Calculated properties

r2SCAN+D3(BJ) gives a sheet of Hf2 S7 Se1 Zr2 (Cm) (1 layer) a mean distance to the nearest neighbour of 2.552 Å, a height between the outermost atoms of 3.084 Å, a lattice constant a of 3.668 Å and a lattice constant b of 12.70 Å. r2SCAN gives Co1 Rh4(001) surface (C2/m) (5.6 Å film) a mean distance to the nearest neighbour of 2.539 Å, a distance between the film's outermost nuclei of 4.216 Å and a shortest distance between two atoms of 2.525 Å. PBEsol gives Al3 Co1 Cu1(11-20) surface (R3m) (4.1 Å film) a mean distance to the nearest neighbour of 2.469 Å, a distance between the film's outermost nuclei of 2.954 Å and a shortest distance between two atoms of 2.164 Å. PBEsol gives a (101) film of PdAuAl4 (about 14 Å thick ({111} on the underlying cubic axes), with In for the outermost Al) a mean distance to the nearest neighbour of 2.560 Å, a height between the outermost atoms of 12.75 Å and a distance from a replaced site to the nearest atom of the rest of the film of 2.680 Å.